First-principles data

Formula  Symmetry  System  Functional  Remark  Result
clean MgO(100) slab  -  ligand transfer O* + SOBr2 → O-SOBr* + Br*, which hands Br to a top Mg atom (originally bonded to 5 O), 1.41 nm² slab cell  RPBE//r²SCAN+rVV10  not checked against measurements  reactant adsorption energy before reaction (negative means binding) -0.59 eV
monoclinic ZrO2  P21/c  point defect Ni_Zr, total magnetization (μB): 2 for q = +2, 1 for q = +1, metastable minimum for q = +1  HISS  the same atoms are lower as another defect; the host also self-traps holes; such barriers missed their lab check, and real ones can be far lower  classical barrier to hole trapping by the defect in charge state +1, from configuration-coordinate curves 0.03 eV; Marcus hole-capture barrier, q = +1 0.03 eV
amorphous In-Zn mixed oxide with a molar In-to-Zn ratio of 5:1  -  metal atom (of those within 4 Å) whose 1s level changes most at an O vacancy (charge +2)  LAK on r²SCAN geometries  such values missed their lab check, which had only other elements; a learned potential made the glass; some sites aren't minima in HSE06; some sites include a lasting rearrangement of the glass  ¹¹⁵In C_Q magnitude (mean of the 4 sites with 6 O neighbors) 221 MHz
IrAl(110) / SiO2(0001) α-quartz (O-terminated) coincidence interface containing interstitial C  -  1 solute per 1.27 nm², 10:6 surface unit cell match, twist angle 0°, SiO2 strain 1.4% and -0.6%  DFT-PBEsol  not checked against measurements; an idealized interface, with no sites tried inside the SiO2; the partner has distorted  E_seg at the most stable site, relative to a bulk IrAl interstitial site (negative = bound) -4.60 eV